Calculated properties

According to DD-RSH-CAM, boron substituting for arsenic in InAl₃As₄ (space group P4̄3m, no. 215) (an ordered alloy) (remark: not converged with the cell's size) has a trap level E_t − E_v (0/−1) of 0.49 eV, a trap depth E_c − E_t (0/−1) of 1.77 eV, a trap level E_t − E_v (−1/−2) of 0.81 eV and a trap depth E_c − E_t (−1/−2) of 1.45 eV.
At the dielectric-dependent range-separated hybrid r2SCAN level, Ni on W's site beside an adatom of H in free-standing monolayer 2H-WS2 (remark: such values missed their lab check) shows a trap level E_t − E_v (+1/0) of 0.92 eV, a trap depth E_c − E_t (+1/0) of 2.01 eV, a Fermi-level position of the +1/0 charge-state transition, with the vacuum level as zero of -5.51 eV, a trap level E_t − E_v (0/−1) of 1.70 eV, a trap depth E_c − E_t (0/−1) of 1.23 eV and a Fermi-level position of the 0/-1 charge-state transition, with the vacuum level as zero of -4.73 eV.
At the DD-RSH-CAM level, vanadium (V, which isn't a vacancy) on Li's site in ferroelectric LiNbO3 (space group R3c) (remark: less sure for a partly filled d or f shell; this method missed its lab check) shows a trap level E_t − E_v (+1/0) of 5.38 eV and a trap depth E_c − E_t (+1/0) of 0.82 eV.
According to r2SCAN with HSE06 band edges, manganese in an interstitial position in Al₇BN₈ (space group Cm, no. 8) (an ordered alloy) (remark: a lower state may be missing; less sure for a partly filled d or f shell; an unsure finite-size correction; the host's gap may be too narrow) has a trap level E_t − E_v (+4/+3) of 0.37 eV, a trap depth E_c − E_t (+4/+3) of 4.71 eV, a trap level E_t − E_v (+3/+2) of 1.04 eV and a trap depth E_c − E_t (+3/+2) of 4.04 eV.
According to DD-RSH-CAM, phosphorus in an interstitial position in Zn₄SeS₃ (space group P4̄3m, no. 215) (an ordered alloy) (remark: a lower state may be missing; a charge may not be stable; an unsure finite-size correction; the guest may have taken a host atom's site; this method missed its lab check) has a trap level E_t − E_v (+5/+3) of 0.11 eV and a trap depth E_c − E_t (+5/+3) of 3.60 eV.
At the HSE06 level, iron substituting for aluminum in InAlP₂ (space group P4̄m2, no. 115) (remark: less sure for a partly filled d or f shell; this method missed its lab check) shows a trap level E_t − E_v (0/−1) of 0.74 eV and a trap depth E_c − E_t (0/−1) of 1.53 eV.
According to HSE06 + a hydrogenic model with r2SCAN's band mass, germanium substituting for aluminum in GaAlSb₂ (space group P4̄m2, no. 115) (an ordered alloy) (remark: spin-orbit coupling matters here, and is left out; not converged with the cell's size; this method missed its lab check) has a trap level E_t − E_v (+1/0) of 1.08 eV and a trap depth E_c − E_t (+1/0) of 0.01 eV.
At the DD-r2SCAN level, Sb on Zn's site in ZnTe (space group F-43m) (net spin 0 μB at charge +1 and 1 μB at charge 0) shows a trap level E_t − E_v (+1/0) of 1.39 eV and a trap depth E_c − E_t (+1/0) of 1.10 eV.
At the r2SCAN level, a defect pair of fluorine substituting for oxygen and yttrium substituting for germanium in α-quartz GeO₂ (in its lowest form at each charge) (remark: not checked against measurements) shows a trap level E_t − E_v (0/−2) of 4.14 eV, a pressure coefficient of ε(0/-2) − E_V of 17 meV/GPa and a rate of change with pressure of E_C − E_T for the (0/-2) level of 25 meV/GPa.
According to r2SCAN, an extra Ag atom in amorphous SiO2 with one OH group to six Si (mean over cells' lowest sites) (remark: not checked against measurements; the glass is a bond-switching model; an electronic state is unsure; inside a band) has a trap level E_t − E_v (+2/+1) of -0.83 eV.
At the G0W0 from r2SCAN + r2SCAN relaxation energies level, sulfur substituting for fluorine in α-AlF₃ (space group R3̄c, no. 167) (remark: an unsure finite-size correction; the carriers may be the host's own; a charge may not be stable; the host's gap may be too narrow; not converged with the cell's size; not checked against measurements) shows a trap level E_t − E_v (+4/+3) of 2.57 eV.
According to G0W0 from r2SCAN + r2SCAN relaxation energies, rhenium substituting for aluminum in InAl₇N₈ (space group Cm, no. 8) (an ordered alloy, on the 4b site with 4 N neighbours at a mean 1.90 Å) (remark: spin-orbit coupling matters here, and is left out; less sure for a partly filled d or f shell; a charge may not be stable; an unsure finite-size correction; the host's gap may be too narrow; not converged with the cell's size; not checked against measurements) has a trap level E_t − E_v (+4/+3) of 0.26 eV.
At the r2SCAN level, a defect pair of titanium substituting for silicon and hydrogen in an interstitial position in β-Si₃N₄ (space group P6₃/m, no. 176) (net spin 0 μB at charge -1 and 1 μB at charge -2) (remark: this method missed its lab check) shows a trap level E_t − E_v (−1/−2) of 4.15 eV and a trap depth E_c − E_t (−1/−2) of 0.83 eV.
At the HSE06 level, nitrogen in an interstitial position in HfZrO₄ (space group Pc, no. 7) (net spin 1 μB at charge -2 and 0 μB at charge -3) (remark: one charge is never the lowest (negative U); the same atoms are lower as another defect) shows a trap level E_t − E_v (−2/−3) of 2.76 eV and a trap depth E_c − E_t (−2/−3) of 2.86 eV.
At the r2SCAN level, a defect pair of sulfur substituting for oxygen and yttrium substituting for hafnium in monoclinic HfO₂ (in its lowest form at each charge) (remark: not checked against measurements) shows a trap level E_t − E_v (+3/+1) of 0.92 eV, a pressure coefficient of ε(+3/+1) − E_V of -2 meV/GPa and a rate of change with pressure of E_C − E_T for the (+3/+1) level of 7 meV/GPa.
According to DD-RSH-CAM, gold substituting for aluminum in Al₂SbAs (space group P4̄m2, no. 115) (an ordered alloy) (remark: spin-orbit coupling matters here, and is left out; may be too deep; less sure for a partly filled d or f shell; a charge may not be stable) has a trap level E_t − E_v (−1/−2) of 1.14 eV and a trap depth E_c − E_t (−1/−2) of 0.29 eV.
At the HSE06 level, a defect pair of chlorine substituting for carbon and gallium substituting for silicon in 4H-SiC (in its lowest form at each charge) (remark: its two charges lie on unlike sites or axes; not checked against measurements) shows a trap level E_t − E_v (+2/+1) of 2.17 eV, a pressure coefficient of ε(+2/+1) − E_V of 8 meV/GPa and a rate of change with pressure of E_C − E_T for the (+2/+1) level of -5 meV/GPa.
According to PBEsol on r2SCAN geometries, interstitial Au in a-SiN:H with 20 at.% H (mean over cells' lowest sites) (remark: not checked against measurements; the glass is a bond-switching model; the guest binds to a flaw of the glass in some cells; this method may prefer other sites; inside a band) has a trap level E_t − E_v (+3/+1) of -0.18 eV.
According to DD-RSH-CAM, molybdenum in an interstitial position in Mg₃CdTe₄ (space group P4̄3m, no. 215) (an ordered alloy) (remark: a lower state may be missing; spin-orbit coupling matters here, and is left out; less sure for a partly filled d or f shell; the guest may have taken a host atom's site; this method missed its lab check) has a trap level E_t − E_v (0/−1) of 3.00 eV and a trap depth E_c − E_t (0/−1) of 0.35 eV.
At the DD-RSH-CAM level, phosphorus in an interstitial position in MgZnSe₂ (space group P4̄m2, no. 115) (an ordered alloy) (remark: a lower state may be missing; the guest may have taken a host atom's site; this method missed its lab check) shows a trap level E_t − E_v (+3/+1) of 0.86 eV and a trap depth E_c − E_t (+3/+1) of 2.89 eV.
According to DD-r2SCAN, a defect pair of calcium substituting for zirconium and titanium substituting for zirconium in m-ZrO₂ (in its lowest form at each charge) (remark: the pair may not be bound; not checked against measurements) has a trap level E_t − E_v (−2/−3) of 4.68 eV, a pressure coefficient of ε(-2/-3) − E_V of 21 meV/GPa and a rate of change with pressure of E_C − E_T for the (-2/-3) level of -19 meV/GPa.
According to r2SCAN, Au interstitial in a-SiO₂ (mean over cells' lowest sites) (remark: not checked against measurements; a learned potential made the glass; charge or spin leaves the guest in some cells; an electronic state is unsure; inside a band) has a trap level E_t − E_v (+3/+2) of -1.16 eV.
According to r2SCAN with HSE06 band edges + a polaron self-interaction correction, Sr on Sc's site in cubic Sc2O3 (space group Ia-3) (on the 8a site with 6 O neighbours at a mean 2.12 Å) (remark: a lower state may be missing; a charge may not be stable; the host's gap may be too narrow; the carriers probably lie mostly on the host's atoms; this method missed its lab check) has a trap level E_t − E_v (0/−1) of 0.98 eV and a trap depth E_c − E_t (0/−1) of 4.71 eV.
At the r2SCAN+rVV10+SOC level, platinum adatom on free-standing single-layer 1T-ZrS₂ (remark: at one charge the adatom has sunk in, nearly as a split interstitial; one charge is never the lowest in HSE06 (negative U); such values missed their lab check) shows a trap level E_t − E_v (+2/+1) of -0.02 eV, a trap depth E_c − E_t (+2/+1) of 1.52 eV and a Fermi-level position of the +2/+1 charge-state transition, with the vacuum level as zero of -6.78 eV.